Simulation summary

InGe [I4̄m2]
functional: PBEsol
atomic volume: 21.9 Å³/atom